{"compound": "a-SiO₂ slab carrying 1.4 free OH per nm² of surface", "system": "etch step (*O)2SiF2 + HF(g) + HF(g) → (*O)SiF3 + *OH + HF(g) (HF breaking the Si-O back bond, with a second HF as the proton's relay; once the site has reacted with 1 HF), at the Si that starts bonded to F at 1.58, F at 1.58, O at 1.59 and O at 1.61 Å, whose 1.59 Å bond breaks, 1.45 nm² cell", "method": "HSE06-D3(BJ)//r2SCAN+rVV10", "remark": "one patch of a glass that a learned potential made; one site of one small amorphous model; other bonds change too; the product has a lower form; the surface is metastable, as it has a lower form", "computed gap of the thin slab with its surface states (after the step, with any gaseous product gone) [eV]": 6.78, "highest occupied level of the slab (after the step, with any gaseous product gone, relative to vacuum) [eV]": -8.56, "lowest unoccupied level of the slab (after the step, with any gaseous product gone, relative to vacuum) [eV]": -1.78}
{"compound": "β-Si₃N₄(0001) with respective NH₂ and NH surface densities of 6.0 and 6.0 nm⁻²", "system": "reaction N-H* + N-ZnEt* → (N)2Zn* + C2H6 (later ligand exchange; following N-H* + ZnEt2 → N-ZnEt* + C2H6; the grafted Zn is bonded to one N and one NH2 of the surface), 1.50 nm² cell", "method": "HSE06-D3(BJ)//r2SCAN+rVV10", "remark": "may be largely strain", "computed gap of the thin slab with its surface states (after the step, with any gaseous product gone) [eV]": 3.70, "highest occupied level of the slab (after the step, with any gaseous product gone, relative to vacuum) [eV]": -4.72, "lowest unoccupied level of the slab (after the step, with any gaseous product gone, relative to vacuum) [eV]": -1.02}